DFT (PBE) gives LiB in P63/mmc (+4.5% shear strain between [0001] and [1-100]) a density of states N(E) averaged over approximately E_F ± 0.2 eV of 0.142 states/eV per atom, a ΔE vs. the undeformed cell of 0.485 meV atom⁻¹ and a τ_shear of 0.301 GPa. DFT (PBEsol) predicts that Co2Cu2Al in Imm2 (-1% uniaxial strain along [100]) (remark: doubtful) has a σ (uniaxial, tension positive) of -1.546 GPa. PET-MAD-S 1.6 (machine-learned potential) predicts that Si5C3 in Pm (-1% uniaxial strain along [100]) has a V/N of 12.5 A^3/atom. DFT (PBEsol) predicts that Al3NO3 in R-3m has a static dielectric constant κ of 10.4.